DFT results

K4Sc2S5 (P21/c) by r2SCAN+rVV10 → volume 26 Å³/atom
rock-salt LaSb (Fm-3m), (100) surface by r2SCAN+rVV10 → work function 3.9 eV
W₃Si₄ (I4/mmm) by r²SCAN → magnetic moment 0.0 μB/atom
HfTa₂Ir₂CuInSn₂ (Imm2) by r²SCAN → bulk modulus 161 GPa
In4Se3S3 (I41md), interstitial Ag by r2SCAN+rVV10 → volume that one added Ag atom takes up 2.9 Å³, change of the cell's net moment with one Ag atom added 0.00 μB
MgRu₃Os₃Al₂Si₇ (P1̄) by r2SCAN+rVV10 → shear modulus 126 GPa, Young's modulus 315 GPa
Th₄N₅ (R3m), NM calculation by r2SCAN+D4 → density 10.65 g/cm³, states at Fermi level 0.337 per eV per atom
CaCu₂O₂ (I4₁/amd) by the study of doping limits (r2SCAN, against HSE06's band edges) → n-type doping limit below the conduction-band bottom 1.78 eV
Ra3SiO5 (I4/mcm) by r²SCAN → density 8.01 g/cm³, energy above competing phases -3 meV/atom, cohesive energy 5.61 eV/atom
Hf3Os4Sn (Im-3m) by r²SCAN → magnetic moment 0.0 μB/atom
InNbN₂ (P6₃/mmc) by HSEsol → calculated band gap 0.7 eV
BaZn₃Ga₂ (Cmcm) by LDA → formation energy -0.3 eV/atom